Calculated properties

WC gives AgNi2GaF8 (space group Cmmm) (remark: doubtful) a mh* (harmonic average over directions) of 2.857 m_e. DFT-LDA gives Ag₂InBSe₄ (space group I4̄, tetragonal) a mh* (harmonic average over directions) of 0.630 m_e. DFT-LDA predicts that CdI2-type CaI2 (space group P-3m1) has a mh* (harmonic average over directions) of 0.817 m_e. r²SCAN+rVV10 predicts that MgTeMoO₆ (space group P2₁2₁2, orthorhombic) (remark: doubtful) has a mh* (harmonic average over directions) of 3.389 m_e. DFT (PBEsol) gives Ba₂LuScAu₂Te₆ (space group C2/m, monoclinic) (remark: doubtful: the gap is so narrow that the bands may be inverted) a mh* (harmonic average over directions) of 0.231 m_e. r²SCAN+D3(BJ) gives InAl2Ga3Se5S (space group Cm) a mh* (harmonic average over directions) of 0.391 m_e and an energy relative to the composition-weighted average of InGa₅Se₅S and InAl₅Se₅S in their Cm forms of -9.606 meV/atom. r²SCAN+rVV10 gives Y₃Sc₂AlN₆ (space group C2/m, monoclinic) a mh* (harmonic average over directions) of 0.406 m_e. r2SCAN meta-GGA predicts that Cs4PdPtTe4 (space group C2/m) has a mh* (harmonic average over directions) of 1.226 m_e and an energy relative to the composition-weighted average of Cs₂PdTe₂ and Cs₂PtTe₂ in their Immm forms of 1.915 meV/atom. r2SCAN meta-GGA gives LuWN3 (space group C2/c) a mh* (harmonic average over directions) of 0.897 m_e. r2SCAN meta-GGA gives CaTeMoO6 (space group P-421m) (remark: doubtful) a mh* (harmonic average over directions) of 2.271 m_e. DFT (PBEsol) predicts that Cd₃Zn₃S₂Te₃Se (space group Pm, monoclinic) has a mh* (harmonic average over directions) of 0.179 m_e and an energy relative to the composition-weighted average of Cd₃Zn₃S₂Se₄ and Cd₃Zn₃S₂Te₄ in their Pm forms of -1.943 meV/atom. r2SCAN meta-GGA predicts that Ag₂GeS₂Se (space group Cmc2₁, orthorhombic) (remark: doubtful) has a mh* (harmonic average over directions) of 0.832 m_e. PBEsol+D3(BJ) gives K3RbAl4As4O2 (space group P1) (remark: doubtful) a mh* (harmonic average over directions) of 0.408 m_e. r2SCAN meta-GGA predicts that ordered Ga₀.₄Al₀.₆P₀.₈As₀.₂ (space group Imm2, orthorhombic) has a mh* (harmonic average over directions) of 0.290 m_e. DFT-LDA predicts that RbNaTlBi (space group R3m, rhombohedral) has a mh* (harmonic average over directions) of 0.376 m_e. MGGAC predicts that Cs₂AlH₅ (space group P4/mmm, tetragonal) has a mh* (harmonic average over directions) of 1.127 m_e. r²SCAN+rVV10 predicts that CdMn₂Br₆ (space group C2/m, monoclinic) (remark: doubtful) has a mh* (harmonic average over directions) of 1.744 m_e. r²SCAN+rVV10 predicts that Zn₂HfO₄ (space group Pbam, orthorhombic) has a mh* (harmonic average over directions) of 1.387 m_e. DFT (PBEsol) predicts that Hf₂FePdSb₂ (space group I4̄2d, tetragonal) (remark: doubtful) has a mh* (harmonic average over directions) of 1.319 m_e. OFR2 predicts that Al4PAsSb2 (space group Amm2) has a mh* (harmonic average over directions) of 0.237 m_e. HSE06 hybrid DFT gives ordered AgAl₀.₇₅Ga₀.₂₅Se₂ (space group P1, triclinic) a mh* (harmonic average over directions) of 0.474 m_e and an energy relative to the composition-weighted average of AgAlSe₂ and AgGaSe₂ in their Pna21 forms of 0.568 meV/atom. N12 gives MgAgInSe3 (space group Cm) (remark: doubtful) a mh* (harmonic average over directions) of 0.859 m_e. r2SCAN meta-GGA gives InGa2B2N5 (space group P1) (remark: doubtful) a mh* (harmonic average over directions) of 1.175 m_e. rev-vdW-DF2 predicts that a sheet of HfSeH2 (space group R-3m) (3 layers) has a mh* (harmonic average over directions) of 0.421 m_e.